Relaxed structures from a DFT study of the reaction Ti-O + HCl → Ti-Cl + H-O of one molecule with one Ti-O bond in amorphous SrTiO3

They can include metastable forms, forms that only their symmetry keeps from distorting, and reference structures, such as a clean host or a free molecule. Many lattices were held, and may come from another functional. Learned potentials proposed many of the starting structures, and made any amorphous part.

A cell of the film after the reaction (1 Cl, 1 H, 63 O, 21 Sr and 21 Ti atoms), relaxed in r2SCAN+rVV10:
107
Lattice="11.5329 0.0916 -0.0986 0.0963 11.2279 0.1256 -0.1031 0.1355 11.4863" pbc="T T T"
O 0.581 5.171 0.083
Ti 9.362 8.464 0.083
O 10.222 3.496 0.228
O 8.069 9.896 0.285
Sr 5.533 0.093 0.399
Ti 4.251 3.271 0.389
Sr 7.644 3.31 0.448
Ti 3.618 8.846 0.42
O 5.469 4.622 0.861
O 9.748 6.832 0.947
O 3.775 6.967 0.852
O 0.224 11.017 0.926
O 8.648 1.127 1.133
Ti 10.248 5.043 1.26
O 1.615 9.01 1.408
O 4.269 1.905 1.568
O 1.072 2.555 1.648
O 4.107 9.9 1.833
Sr 2.318 0.423 1.953
Sr 1.596 6.641 2.022
Ti 8.446 10.747 1.996
O 6.222 7.066 2.057
O 9.759 9.289 2.105
O 3.159 4.449 2.214
O 8.808 4.665 2.226
Ti 4.876 5.928 2.241
Ti 0.153 9.513 2.458
O 11.521 4.821 2.644
Sr 10.451 1.839 2.684
O 6.787 10.888 2.675
Ti 1.801 3.674 3.061
Sr 8.421 7.073 3.116
O 7.215 2.292 3.602
O 0.331 8.084 3.569
O 0.498 10.855 3.625
O 8.968 0.128 3.66
O 5.632 4.828 3.7
O 3.983 6.778 3.746
Sr 5.267 9.199 3.708
Sr 4.79 2.605 3.834
O 2.357 2.285 4.081
Ti 7.295 0.714 4.31
O 1.611 4.913 4.541
O 10.438 3.206 4.64
Ti 11.17 4.777 4.671
O 7.647 8.977 4.737
O 5.451 0.427 4.799
O 9.771 5.938 4.854
Sr 8.066 4.075 5.085
Ti 5.245 6.041 5.056
Sr 10.108 9.557 5.059
O 7 6.502 5.174
O 3.386 9.546 5.255
Sr 1.896 7.406 5.444
Sr 1.815 0.229 5.482
O 4.888 7.624 6.137
O 7.516 1.286 6.174
Ti 7.08 8.148 6.235
O 11.216 7.795 6.358
Sr 2.444 3.887 6.577
O 4.921 5.039 6.558
O 11.486 4.997 6.566
O 11.206 11.066 6.619
Ti 5.456 0.834 6.699
O 4.678 2.428 6.679
Ti 10.251 6.382 6.793
Ti 4.188 9.416 6.86
O 6.077 9.735 6.851
O 8.672 8.049 7.097
O 1.388 1.792 7.336
O 8.506 5.202 7.327
O 3.974 11.178 7.431
O 2.712 6.188 7.569
Cl 1.827 9.232 7.639
Ti 11.397 1.041 7.745
O 9.89 2.056 7.661
Ti 4.482 6.444 7.855
Ti 8.174 1.214 8.061
O 6.509 7.098 8.178
O 6.28 0.843 8.395
Sr 10.585 9.073 8.448
Sr 6.051 3.627 8.644
O 4.277 8.343 8.584
Ti 8.164 6.455 8.713
O 10.218 6.532 8.666
O 8.915 10.919 8.811
Sr 9.965 4.028 9.049
H 3.538 8.591 9.186
Sr 6.76 9.644 9.232
Sr 2.775 1.357 9.31
O 4.556 5.545 9.412
O 8.108 2.385 9.498
O 0.416 11.094 9.514
O 0.29 2.533 9.992
O 7.699 5.234 9.977
Sr 2.154 6.223 10.012
O 8.322 7.948 10.117
O 2.122 8.594 10.544
O 5.117 2.521 10.641
Sr 9.895 0.904 10.666
O 2.563 3.623 10.894
O 10.765 9.196 10.869
Sr 5.976 6.843 10.978
O 5.04 9.228 10.986
Ti 1.061 10.141 11.079
O 2.689 11.037 11.23
Ti 0.724 3.482 11.449

A cell of the film after the reaction (1 Cl, 1 H, 63 O, 21 Sr and 21 Ti atoms), relaxed in r2SCAN+rVV10:
107
Lattice="11.9933 0.1967 -0.0699 0.2008 11.3358 -0.0047 -0.0698 -0.004 11.3715" pbc="T T T"
O 6.109 4.159 0.166
O 10.198 8.931 0.387
Ti 9.297 10.429 0.582
Ti 6.268 10.041 0.994
O 1.001 10.4 0.956
O 6.112 8.267 1.075
Ti 11.964 0.794 1.301
O 8.373 3.343 1.37
O 6.286 1.537 1.516
O 10.244 0.215 1.686
O 2.199 7.54 1.782
O 3.218 1.075 1.864
Ti 6.436 3.547 1.937
Sr 3.164 9.88 1.854
O 0.649 5.228 2.039
O 8.074 10.155 1.977
Sr 8.273 7.297 2.063
Sr 4.674 6.703 2.245
Sr 10.736 4.001 2.271
Sr 2.269 3.358 2.38
O 4.67 3.264 2.515
Ti 4.79 1.294 2.643
Sr 11.704 9.285 2.687
O 5.445 10.724 2.712
O 0.302 1.81 2.781
O 6.668 5.256 2.868
Sr 8.305 1.054 3.092
Ti 1.61 6.396 3.05
O 9.324 5.548 3.489
O 3.039 5.429 3.595
O 9.754 8.335 3.572
O 4.255 8.621 3.727
O 1.403 10.657 3.717
O 6.92 2.943 3.768
Ti 8.026 4.477 4.136
O 9.373 2.988 4.266
O 0.746 7.393 4.287
Ti 5.726 9.533 4.322
Ti 0.926 0.966 4.39
O 7.068 8.209 4.357
O 4.669 1.366 4.627
Ti 8.676 9.295 4.625
O 7.494 10.745 4.584
O 2.131 2.345 4.67
Sr 4.94 4.383 4.863
O 10.422 10.49 4.956
O 11.581 4.288 5.116
H 10.665 11.434 5.079
Sr 10.7 6.702 5.284
Sr 2.461 8.981 5.392
O 11.526 1.464 5.455
Ti 10.496 3.025 5.654
O 7.588 4.951 5.82
Ti 3.396 1.59 5.889
O 5.209 9.834 6.001
O 2.075 0.208 6.107
O 4.55 6.259 6.344
O 9.114 8.645 6.269
Sr 6.432 0.691 6.365
O 3.549 3.371 6.618
Sr 6.824 7.404 6.828
O 12.025 8.759 6.764
Ti 10.662 9.842 6.943
Sr 1.239 4.162 7.001
Cl 9.062 0.968 7.053
O 9.793 3.759 7.254
O 6.395 3.067 7.439
O 4.273 1.177 7.493
O 11.631 6.231 7.512
O 2.582 8.023 7.553
Ti 8.024 4.141 7.739
Ti 1.153 0.439 7.774
O 11.719 11.244 7.828
Ti 3.811 6.592 7.907
Ti 4.716 3.047 8.101
Ti 0.894 7.196 8.14
O 0.97 2.137 8.284
O 7.898 5.739 8.394
O 6.899 11.017 8.514
O 2.109 5.799 8.593
O 5.036 7.689 8.608
O 10.004 9.441 8.581
Sr 4.524 10.051 8.606
O 4.556 4.815 8.871
O 7.72 8.382 9.132
O 2.205 10.931 9.093
Ti 8.23 10.065 9.233
Sr 10.55 2.23 9.351
O 8.206 3.299 9.53
Sr 9.852 7.056 9.473
O 4.615 2.446 9.832
O 0.331 7.605 9.792
Sr 11.922 10.136 10.061
O 9.534 11.408 10.331
Sr 6.746 1.45 10.424
Sr 6.304 6.801 10.365
Sr 2.63 1.307 10.737
Ti 4.302 4.33 10.736
O 10.369 4.169 11.036
O 7.483 10.317 10.988
Ti 8.618 4.27 11.135
O 0.097 1.437 11.231
Sr 1.571 5.986 11.176
O 2.711 3.719 11.328
O 4.066 6.039 11.276
O 8.413 6.052 11.315
O 4.81 10.603 11.312

A cell of the film after the gas was taken out (63 O, 21 Sr and 21 Ti atoms), relaxed in r2SCAN+rVV10:
105
Lattice="11.9933 0.1967 -0.0699 0.2008 11.3358 -0.0047 -0.0698 -0.004 11.3715" pbc="T T T"
O 8.352 6.093 -0.011
O 6.148 4.059 0.134
O 0.117 1.666 0.161
O 10.194 8.872 0.368
Ti 9.326 10.407 0.579
O 1.103 10.475 0.815
Ti 6.277 10.044 0.979
O 6.099 8.276 1.111
O 8.402 3.343 1.299
Ti 0.045 0.57 1.527
O 6.334 1.5 1.543
O 10.541 11.423 1.727
O 3.236 1.056 1.799
O 2.17 7.538 1.761
Sr 3.219 9.853 1.764
Ti 6.475 3.498 1.945
O 8.066 10.189 1.923
O 0.674 5.202 1.975
Sr 10.741 3.974 2.051
Sr 8.3 7.379 2.134
Sr 2.283 3.31 2.315
Sr 4.729 6.688 2.32
Sr 11.815 9.11 2.408
O 4.71 3.231 2.507
Ti 4.803 1.242 2.621
O 5.42 10.688 2.653
O 0.221 1.86 2.942
O 6.716 5.214 2.879
Ti 1.633 6.343 3.019
Sr 8.401 0.998 3.106
O 9.407 5.558 3.4
O 3.057 5.374 3.564
O 9.831 8.588 3.617
O 1.278 10.692 3.588
O 4.232 8.638 3.713
O 7.02 2.914 3.774
Ti 8.137 4.463 4.093
O 9.506 2.959 4.187
O 0.746 7.353 4.225
Ti 5.744 9.521 4.347
Ti 0.962 0.972 4.424
O 7.076 8.201 4.405
O 7.374 10.727 4.494
O 4.777 1.319 4.608
O 2.291 2.219 4.556
Sr 4.956 4.262 4.848
Ti 8.719 9.389 4.765
Sr 10.704 6.74 5.247
O 11.58 4.369 5.301
Sr 2.377 9.006 5.299
O 9.813 10.818 5.506
Ti 10.583 2.986 5.624
O 11.781 1.562 5.732
O 7.805 4.937 5.795
Ti 3.49 1.453 5.881
O 5.214 9.832 6.019
O 2.114 0.164 6.113
Sr 6.707 0.808 6.282
O 4.621 6.137 6.329
O 9.17 8.486 6.31
O 3.491 3.244 6.643
O 12.09 8.962 6.74
Sr 6.886 7.318 6.812
Ti 10.576 9.891 6.945
Sr 1.233 4.149 7.139
O 9.647 3.232 7.229
O 6.382 3.141 7.303
O 4.494 1.118 7.419
O 2.619 8.001 7.419
O 11.636 6.32 7.497
Ti 0.9 0.51 7.663
Ti 8.018 4.055 7.745
Ti 3.823 6.572 7.841
O 11.401 11.456 7.905
Ti 4.723 3.016 8.066
Ti 0.906 7.284 8.088
O 0.923 2.122 8.426
O 8.012 5.657 8.42
Sr 4.415 10.047 8.398
O 7.25 11.164 8.377
O 2.117 5.86 8.582
O 5.005 7.69 8.56
O 9.998 9.423 8.632
O 4.548 4.778 8.858
O 2.025 10.926 8.909
O 7.672 8.355 9.025
Ti 8.274 10.001 9.238
Sr 10.493 2.195 9.478
O 8.102 3.204 9.498
Sr 9.864 7.024 9.508
O 4.578 2.391 9.773
O 0.385 7.657 9.764
Sr 11.908 10.161 10.011
Sr 6.683 1.372 10.442
Sr 6.254 6.926 10.385
O 9.583 11.427 10.402
Sr 2.485 1.306 10.631
Ti 4.336 4.297 10.719
O 10.232 4.311 10.863
O 7.506 10.255 10.947
Ti 8.47 4.318 11.07
Sr 1.639 6.008 11.126
O 4.862 10.601 11.234
O 2.721 3.706 11.267
O 4.122 5.991 11.319

A cell of the film after the reaction (1 Cl, 1 H, 63 O, 21 Sr and 21 Ti atoms), relaxed in r2SCAN+rVV10:
107
Lattice="11.2745 0.0599 0.3633 0.0563 11.0389 -0.1256 0.3775 -0.1313 12.0262" pbc="T T T"
Ti 0.321 0.702 0.08
Sr 3.26 2.135 0.356
Sr 8.638 10.258 0.472
O 2.033 11.005 0.466
O 0.57 2.555 0.602
O 2.35 8.311 0.613
O 7.07 1.19 0.703
O 4.887 9.794 0.697
O 5.497 3.624 0.853
O 5.694 6.489 1.051
Sr 3.181 6.008 1.296
Ti 6.021 8.384 1.294
O 8.04 5.008 1.446
O 0.596 5.309 1.381
Ti 3.16 9.599 1.482
Ti 9.782 5.685 1.638
Sr 8.932 2.546 1.677
Sr 0.144 8.8 1.734
O 10.46 0.283 1.936
Ti 6.305 5.093 2.2
Ti 0.842 3.626 2.285
O 2.629 3.582 2.345
O 7.162 9.206 2.415
O 4.181 1.453 2.63
O 4.094 8.321 2.725
O 9.876 7.077 2.765
O 2.057 9.878 2.964
Sr 6.348 0.481 3.091
O 10.037 4.389 3.05
O 4.595 5.117 3.102
O 0.274 2.044 3.241
Ti 4.528 3.134 3.23
O 6.413 3.274 3.209
O 6.917 6.173 3.593
O 0.957 7.424 3.818
Ti 10.27 0.447 3.863
O 8.648 1.166 3.924
Ti 2.657 8.282 4.084
O 10.195 9.726 4.052
O 0.767 4.474 4.217
Ti 10.972 6.031 4.167
Sr 8.258 8.214 4.471
Ti 5.276 6.534 4.619
Sr 2.67 0.711 4.671
O 3.398 6.79 4.839
O 4.176 2.79 4.989
Sr 7.852 4.249 5.033
O 5.31 0.353 5.299
Ti 11.333 2.734 5.422
O 9.773 6.243 5.42
O 6.014 7.926 5.539
O 2.643 9.359 5.521
O 11.022 0.776 5.639
O 5.434 5.297 5.822
Sr 2.947 4.642 5.941
O 1.505 2.676 6.056
O 9.832 3.239 6.226
Sr 11.381 9.389 6.311
Ti 5.177 1.774 6.376
O 6.869 2.552 6.383
O 8.982 9.406 6.848
Sr 8.728 0.978 6.902
H 3.057 7.924 6.869
Sr 4.9 9.718 6.907
Cl 0.894 6.636 7.13
O 3.571 1.042 7.317
O 7.547 4.778 7.701
Sr 6.066 6.638 7.742
O 3.587 7.673 7.655
Sr 9.882 5.066 7.79
O 6.025 0.895 8.044
O 4.883 3.314 7.96
Ti 6.762 3.291 8.242
Sr 1.461 2.107 8.349
Ti 8.448 8.811 8.466
O 6.676 8.869 8.511
O 0.441 9.434 8.501
O 2.513 4.588 8.642
O 10.45 1.043 8.818
O 8.198 2.318 8.935
Ti 2.829 6.355 8.859
O 8.865 7.083 8.914
Ti 4.462 1.087 9.05
O 4.248 10.42 9.369
O 4.499 6.032 9.499
O 10.799 3.646 9.688
Ti 4.268 4.086 9.801
O 3.321 2.348 9.877
O 9.066 9.861 9.898
Ti 10.897 10.727 9.852
Ti 9.612 2.377 10.126
O 6.169 3.92 10.086
O 1.799 6.875 10.19
O 1.192 0.5 10.278
Sr 10.789 7.655 10.32
Sr 2.414 9.336 10.368
Sr 6.374 10.172 10.563
O 5.563 1.405 10.777
Sr 1.096 4.487 10.984
Sr 7.709 5.742 11.17
O 8.477 3.237 11.382
O 3.512 4.372 11.412
O 10.132 1.12 11.485
Ti 6.758 2.463 11.694
O 11.288 9.663 11.68
O 10.297 5.949 11.894
O 7.446 8.276 11.859

A cell of the film after the gas was taken out (63 O, 21 Sr and 21 Ti atoms), relaxed in r2SCAN+rVV10:
105
Lattice="11.2745 0.0599 0.3633 0.0563 11.0389 -0.1256 0.3775 -0.1313 12.0262" pbc="T T T"
Ti 0.322 0.698 0.049
Sr 3.247 2.148 0.37
O 2.038 11.008 0.418
Sr 8.624 10.307 0.492
O 0.56 2.571 0.595
O 2.352 8.292 0.572
O 4.925 9.73 0.642
O 7.098 1.198 0.791
O 5.515 3.618 0.836
O 5.712 6.472 1.039
Sr 3.204 5.999 1.275
Ti 6.065 8.365 1.296
O 0.588 5.339 1.393
Ti 3.189 9.575 1.422
O 8.046 4.963 1.456
Sr 8.968 2.56 1.66
Ti 9.767 5.69 1.681
Sr 0.159 8.827 1.736
O 10.473 0.329 1.94
Ti 6.314 5.074 2.2
Ti 0.854 3.647 2.268
O 2.636 3.597 2.339
O 7.173 9.233 2.426
O 4.196 1.468 2.642
O 4.129 8.327 2.685
O 9.882 7.098 2.8
O 2.092 9.886 2.886
O 10.041 4.406 3.089
O 4.611 5.117 3.086
Sr 6.367 0.505 3.158
O 6.408 3.276 3.226
O 0.33 2.074 3.254
Ti 4.524 3.147 3.264
O 6.95 6.197 3.557
O 0.995 7.46 3.808
Ti 10.309 0.494 3.868
O 8.686 1.209 3.96
Ti 2.695 8.304 4.056
O 10.236 9.77 4.052
O 0.799 4.523 4.215
Ti 11.029 6.078 4.173
Sr 8.28 8.263 4.484
Sr 2.631 0.745 4.593
Ti 5.313 6.566 4.578
O 3.437 6.81 4.791
O 4.179 2.778 5.018
Sr 7.846 4.24 5.037
O 5.279 0.296 5.362
Ti 11.379 2.802 5.432
O 2.602 9.452 5.424
O 9.962 6.373 5.535
O 6.02 7.95 5.516
O 11.085 0.82 5.641
O 5.534 5.307 5.757
O 1.527 2.783 6.091
Sr 3.119 4.706 6.099
O 9.864 3.302 6.221
Sr 11.407 9.41 6.289
Ti 5.144 1.718 6.41
O 6.856 2.533 6.375
O 9.003 9.484 6.785
Sr 8.778 1.016 6.862
Sr 4.628 9.527 6.885
O 3.575 1.039 7.373
O 3.455 7.364 7.619
Sr 6.044 6.593 7.731
O 7.606 4.763 7.769
Sr 9.949 5.132 7.781
O 4.884 3.499 7.901
O 6.009 1.028 8.132
Ti 6.75 3.261 8.213
Sr 1.484 2.152 8.364
O 6.702 8.83 8.424
Ti 8.478 8.849 8.388
O 0.338 9.367 8.479
O 2.511 4.663 8.618
O 10.484 1.056 8.778
O 8.993 7.145 8.803
O 8.213 2.288 8.912
Ti 2.98 6.39 8.996
Ti 4.463 0.999 9.116
O 4.251 10.302 9.331
O 10.784 3.678 9.666
O 4.651 6.007 9.678
Ti 4.301 4.061 9.808
Ti 10.873 10.744 9.81
O 3.373 2.327 9.869
O 9.026 9.893 9.873
Ti 9.6 2.393 10.101
O 6.15 3.75 10.104
O 1.647 6.942 10.094
O 1.188 0.485 10.231
Sr 2.349 9.315 10.338
Sr 10.641 7.724 10.482
Sr 6.387 10.043 10.517
O 5.541 1.261 10.875
Sr 1.067 4.566 10.961
Sr 7.639 5.646 11.178
O 10.132 1.12 11.446
O 8.456 3.198 11.372
O 3.459 4.357 11.398
Ti 6.748 2.388 11.72
O 11.277 9.715 11.709
O 10.258 5.912 11.93
O 7.535 8.229 11.88

A cell of the film after the reaction (1 Cl, 1 H, 63 O, 21 Sr and 21 Ti atoms), relaxed in r2SCAN+rVV10:
107
Lattice="11.2745 0.0599 0.3633 0.0563 11.0389 -0.1256 0.3775 -0.1313 12.0262" pbc="T T T"
Ti 0.352 0.631 0.12
Sr 3.292 2.054 0.366
O 2.328 8.236 0.527
O 4.933 9.759 0.455
Sr 8.629 10.284 0.546
O 2.032 10.945 0.494
O 0.694 2.483 0.609
O 6.965 1.137 0.661
O 5.573 3.692 0.866
O 5.817 6.425 0.998
Ti 6.039 8.358 1.177
O 0.734 5.225 1.367
Sr 3.211 5.989 1.389
Ti 3.299 9.456 1.358
O 8.135 4.986 1.554
Ti 9.96 5.518 1.619
Sr 8.912 2.49 1.772
Sr 0.332 8.92 1.86
O 10.493 0.29 2.036
Ti 6.382 5.077 2.176
Ti 0.942 3.536 2.282
O 2.738 3.513 2.331
O 4.277 8.171 2.339
O 7.132 9.25 2.323
O 4.285 1.432 2.617
O 10.115 7.042 2.582
O 10.162 4.206 2.969
O 2.422 9.83 2.973
O 4.697 5.047 3.11
Sr 6.38 0.435 3.207
O 6.505 3.217 3.228
O 0.446 1.971 3.304
Ti 4.61 3.088 3.27
O 6.865 6.201 3.641
O 1.035 7.511 3.81
Sr 8.436 8.062 3.927
Ti 10.322 0.447 3.986
O 8.686 1.137 3.998
Ti 11.234 6.134 4.095
O 0.876 4.474 4.172
Ti 3.081 8.393 4.181
O 10.242 9.716 4.192
O 3.216 6.545 4.366
Ti 5.112 6.503 4.495
Sr 2.651 0.718 4.687
O 4.878 8.325 4.845
O 4.24 2.776 5.033
Sr 7.871 4.361 5.097
O 5.307 0.288 5.326
Ti 11.371 2.817 5.426
O 10.049 6.438 5.364
O 2.532 9.381 5.582
O 11.02 0.898 5.722
Sr 2.858 4.705 5.904
O 5.229 5.579 5.962
O 1.479 2.779 6.147
Sr 0.273 8.623 6.061
O 9.867 3.371 6.203
Ti 5.265 1.702 6.398
O 6.916 2.567 6.405
Cl 7.339 7.819 6.393
H 8.825 9.367 6.437
Sr 8.825 1.082 6.94
Sr 4.692 9.61 6.974
O 1.099 6.356 7.133
O 9.289 9.652 7.239
O 3.529 0.958 7.288
O 7.637 4.899 7.558
Sr 10.138 5.242 7.724
O 5.993 0.62 7.998
O 5.002 3.038 8.022
Sr 1.351 1.738 8.233
Ti 6.875 3.452 8.198
Sr 5.655 6.449 8.184
O 3.531 7.88 8.33
Ti 2.295 6.599 8.473
O 3.376 5.089 8.569
O 0.402 9.251 8.642
Ti 8.364 8.624 8.684
O 10.342 0.934 8.927
Ti 4.44 1.142 8.949
O 8.195 2.426 8.946
O 6.627 8.617 8.967
O 9.014 7.012 9.117
O 10.914 3.513 9.637
O 4.215 10.616 9.592
O 3.126 2.417 9.764
Ti 4.274 3.937 9.767
O 6.108 4.532 9.765
Ti 10.871 10.589 9.94
O 9.031 9.764 10.012
Ti 9.666 2.34 10.136
O 1.54 6.707 10.078
O 1.154 0.387 10.296
Sr 2.466 9.21 10.31
Sr 6.438 10.413 10.52
O 5.554 1.849 10.589
Sr 10.674 7.624 10.726
Sr 1.224 4.361 10.946
Sr 7.837 5.71 11.204
O 3.65 4.455 11.35
O 8.457 3.235 11.387
O 10.113 1.134 11.553
Ti 6.815 2.483 11.764
O 11.263 9.679 11.805
O 10.367 5.583 11.857
O 7.618 8.203 11.854

A cell of the film after the gas was taken out (63 O, 21 Sr and 21 Ti atoms), relaxed in r2SCAN+rVV10:
105
Lattice="11.2745 0.0599 0.3633 0.0563 11.0389 -0.1256 0.3775 -0.1313 12.0262" pbc="T T T"
Ti 0.389 0.618 0.103
Sr 3.301 2.149 0.358
O 5 9.838 0.526
O 2.104 10.99 0.49
O 0.634 2.508 0.629
O 2.425 8.283 0.567
Sr 8.689 10.233 0.573
O 7.109 1.135 0.849
O 5.539 3.693 0.877
O 5.831 6.459 1.084
Ti 6.091 8.404 1.264
O 0.639 5.284 1.414
Sr 3.219 6.048 1.425
Ti 3.322 9.575 1.372
O 8.081 4.893 1.523
Sr 9.101 2.454 1.711
Ti 9.848 5.595 1.663
Sr 0.328 8.744 1.922
O 10.547 0.249 2
Ti 6.376 5.047 2.193
Ti 0.893 3.58 2.329
O 2.691 3.568 2.351
O 4.417 8.327 2.433
O 7.233 9.214 2.397
O 4.248 1.443 2.64
O 9.855 7.049 2.7
O 10.079 4.277 3.037
O 2.453 9.81 3.013
O 4.651 5.076 3.148
Sr 6.404 0.46 3.205
O 0.384 1.986 3.288
Ti 4.568 3.093 3.297
O 6.437 3.22 3.259
O 6.909 6.142 3.713
Ti 10.342 0.409 3.947
O 0.754 7.344 3.902
O 8.717 1.139 3.975
O 10.258 9.69 4.11
O 0.788 4.417 4.219
Ti 10.971 6.019 4.178
Ti 3.456 8.56 4.232
O 3.247 6.788 4.361
Ti 5.185 6.435 4.501
Sr 8.318 8.189 4.459
Sr 2.645 0.741 4.725
Sr 8.003 4.218 4.987
O 5.242 8.266 5.003
O 4.198 2.8 5.063
O 5.291 0.313 5.342
O 9.747 6.261 5.441
Ti 11.367 2.723 5.471
O 2.715 9.46 5.6
O 11.071 0.787 5.698
Sr 2.731 4.791 5.791
O 5.173 5.529 5.96
Sr 0.292 8.733 5.969
O 1.507 2.738 6.158
O 9.876 3.245 6.26
Ti 5.238 1.738 6.408
O 6.92 2.56 6.385
O 9.031 9.235 6.831
Sr 8.771 0.928 6.946
O 1.062 6.398 7.101
Sr 4.73 9.685 7.085
O 3.608 1.01 7.365
O 7.592 4.984 7.396
Sr 10.092 5.205 7.721
O 6.089 0.651 8.028
O 5.057 3.048 8.069
Ti 6.913 3.525 8.108
Sr 5.702 6.517 8.059
Sr 1.47 1.85 8.327
O 3.541 7.867 8.326
Ti 2.264 6.62 8.437
Ti 8.475 8.679 8.444
O 3.28 5.057 8.488
O 6.681 8.684 8.479
O 0.406 9.305 8.566
O 8.318 2.6 8.827
O 10.403 0.986 8.873
Ti 4.59 1.159 9.027
O 8.989 7.019 8.984
O 4.277 10.586 9.564
O 10.965 3.553 9.71
Ti 4.268 4.058 9.722
O 6.089 4.661 9.68
O 3.29 2.434 9.869
O 9.053 9.812 9.873
Ti 10.889 10.63 9.895
O 1.508 6.758 10.046
Ti 9.696 2.365 10.094
O 1.202 0.405 10.287
Sr 2.475 9.212 10.305
Sr 6.497 10.215 10.46
Sr 10.616 7.664 10.608
O 5.732 1.676 10.689
Sr 1.184 4.488 11.023
Sr 7.782 5.718 11.211
O 3.641 4.596 11.311
O 8.442 3.188 11.358
O 10.135 1.112 11.5
O 11.308 9.676 11.75
O 7.569 8.245 11.818
Ti 6.875 2.397 11.896
O 10.297 5.728 11.903

A cell of the film with the gas or its products, at a minimum along the reaction's path (1 Cl, 1 H, 63 O, 21 Sr and 21 Ti atoms), relaxed in r2SCAN+rVV10:
107
Lattice="11.9933 0.1967 -0.0699 0.2008 11.3358 -0.0047 -0.0698 -0.004 11.3715" pbc="T T T"
O 2.794 3.783 0.051
O 6.188 3.852 0.148
O 4.372 5.944 0.067
O 5.01 10.551 0.086
O 11.947 1.999 0.238
O 10.246 8.695 0.418
Ti 9.39 10.223 0.594
O 1.238 10.659 0.743
O 6.23 8.197 1.073
Ti 6.406 9.957 1.089
O 8.479 3.283 1.255
Ti 0.045 0.595 1.59
O 10.57 11.352 1.619
O 6.451 1.464 1.753
O 2.261 7.631 1.823
O 3.399 1.105 1.944
Sr 10.847 3.947 1.888
Sr 3.258 9.996 1.933
Ti 6.589 3.504 2.034
O 0.77 5.258 2.031
Sr 8.354 7.154 1.994
O 8.3 9.999 2.157
Sr 4.866 6.592 2.321
Sr 11.896 9.088 2.406
Sr 2.36 3.329 2.475
O 4.817 3.299 2.555
Ti 4.928 1.337 2.818
O 5.635 10.634 2.768
O 6.87 5.223 2.879
O 0.232 1.878 3.004
Ti 1.737 6.398 3.067
Sr 8.543 0.99 3.164
O 9.554 5.473 3.342
O 9.969 8.187 3.417
O 1.227 10.721 3.53
O 3.141 5.411 3.642
O 7.186 2.942 3.773
O 4.331 8.435 3.799
Ti 8.299 4.443 4.099
O 9.629 2.943 4.166
O 0.809 7.41 4.238
O 7.133 8.312 4.168
Ti 8.858 9.207 4.298
Ti 5.611 9.518 4.285
Ti 0.93 0.937 4.505
O 2.388 2.009 4.587
O 5.049 1.699 4.702
O 7.584 10.827 4.843
O 10.277 10.559 4.852
O 4.171 10.751 4.891
Sr 4.992 4.274 5.035
Sr 10.841 6.693 5.255
Sr 2.311 9.076 5.348
O 11.627 4.378 5.432
Ti 3.626 0.995 5.706
Ti 10.578 3.019 5.687
H 7.971 10.551 5.707
O 11.711 1.593 5.798
O 8.048 4.924 5.827
O 9.232 8.539 5.995
O 1.865 0.1 6.194
O 4.956 6.193 6.635
Ti 10.465 10.037 6.588
Sr 6.76 0.943 6.709
Sr 7.279 7.135 6.696
Cl 5.706 9.388 6.7
O 3.429 3.447 6.802
O 11.817 8.832 6.976
O 2.399 7.581 7.101
O 9.542 3.08 7.267
O 6.292 3.261 7.278
Sr 1.185 4.07 7.338
O 4.409 1.089 7.365
O 8.927 10.753 7.432
O 11.53 6.172 7.633
Ti 0.863 0.497 7.745
Ti 7.968 3.988 7.792
Ti 3.764 6.559 7.938
O 11.432 11.29 7.894
Ti 4.593 3.077 8.077
Ti 0.8 7.156 8.114
O 7.996 5.584 8.512
O 0.751 2.091 8.604
O 2.086 5.8 8.743
O 6.74 11.219 8.864
O 4.6 4.799 9.002
O 4.417 7.828 8.996
O 8.109 8.469 9.03
Sr 4.394 10.293 9.028
O 2.007 10.963 9.031
Ti 8.239 10.255 9.128
Sr 10.385 2.06 9.469
O 7.996 3.03 9.482
Sr 9.948 6.765 9.7
O 4.359 2.348 9.782
O 0.327 7.584 9.823
Sr 12.025 10.067 10.005
Sr 6.264 6.994 10.216
O 9.726 11.038 10.205
Sr 6.405 1.425 10.703
Sr 2.204 1.511 10.686
O 10.135 4.313 10.707
Ti 4.374 4.252 10.812
Ti 8.373 4.21 11.01
O 7.6 10.333 11.128
Sr 1.816 6.118 11.186
O 8.148 5.972 11.305
